Computed values

formula  system  functional  maximum restoring force on CuH [eV/Å]  Δz(CuH) at peak force [Å]  polar angle of the CuH flight direction upon escape from the surface [°]  in-plane COM kinetic energy of the outgoing CuH as it escapes the surface [eV]  kinetic energy of CuH in its center-of-mass frame as it clears the surface [eV]  kinetic energy of the substrate when the CuH group clears the surface [eV]
clean Cu(111) + 4.6 H/nm²  recoil ejection of CuH from the surface, CuH kicked as a unit along the outward surface normal, shared ligands included, bound by 9 Cu-Cu, 1 Cu-H and 2 H-Cu bonds, Cu 0.91 Å below the topmost atom, 0.66 nm² supercell, T = 0 K, one 5.276 eV recoil trajectory  r²SCAN molecular dynamics  2.28  1.93  10  0.01  0.16  0.31